monoclinic zirconium(IV) oxide, (Ga_Zr + Ta_Zr) complex, q = +1, S = 1/2, approximately C1 symmetry by hybrid DFT (HSE06) (remark: a lower, rearranged state exists) → net spin magnetization summed over all Ga sites -0.01 electrons, net spin magnetization summed over all O sites 1.03 electrons, net spin magnetization summed over all Ta sites 0.00 electrons, net spin magnetization summed over all Zr sites -0.03 electrons
O adatom on Ir(211) with 1.6 MeCp per nm² preadsorbed, slab area 1.82 × 10⁻¹⁴ cm² per cell by r²SCAN+rVV10//rev-vdW-DF2 (remark: the same calculation in rev-vdW-DF2 missed its lab check on clean surfaces) → formation energy relative to H2O(g) and H2(g) -0.23 eV
reaction N2* → 2 N* on Al/Cu-terminated θ-CuAl2(101) by RPBE//rev-vdW-DF2 → activation barrier relative to the adsorbed reactant 1.38 eV, energy of the activated complex relative to the reactant in the gas phase 1.41 eV
ordered Ga0.5Al0.5Sb (space group P-4m2), B_i, alloy with an ordered atomic arrangement by DD-RSH-CAM (remark: the guest may have taken a host atom's site) → d_min(B–Sb), q = +1 2.35 Å
H-passivated Si(100)-2×1 surface made up of H–Si–Si–H dimers, band of the antisymmetric Si-O stretch of O bonded to C and Si (mixed with the O-C stretch of CH3 bonded to O; one mode per cell) at the reacting site after the step Si-H* + SiPh(OMe)3 → Si-SiPh(OMe)2* + MeOH, computational cell 1.2 nm² in area by DFT-PBEsol (remark: the product may have lower forms) → average interatomic distance in the bonds that stretch 1.654 Å
amorphous phase of In-Ga-Zn-O with 1:3:6 cation stoichiometry, Zn atom (bonded to 4 O; 3.14 Å from the defect) at interstitial H (charge -1; as a hydroxyl; nearest metals Ga at 2.5 Å, Zn at 2.5 Å, In at 3.0 Å, In at 3.0 Å and Ga at 3.0 Å) by HSE06 on r²SCAN geometries (remark: such values missed their lab check; a learned potential made the glass; it may ionize in a larger cell; metals trap two of the electrons, and in HSE06 such forms are almost never as stable as charge +1) → ⁶⁷Zn NMR quadrupolar coupling parameter C_Q 13.1 MHz
V_O in a-In-Al-Zn-O (In:Al:Zn = 3:1:2), averaged over sites by hybrid DFT (HSE06) (remark: a learned potential made the glass; not checked against measurements) → lowest single-hop barrier, charge +2, vacancy moving 0.63 eV
Ru_2 cluster on the clean InP(110) surface, lowest energy found, reactions with the surface allowed by r²SCAN+rVV10 (remark: this method missed its lab check; may include a change of the surface itself; an atom lies within the surface; it reacts with the surface, and a lower structure may well be missing) → energy per atom to break the cluster up completely into isolated adatoms on the surface 0.30 eV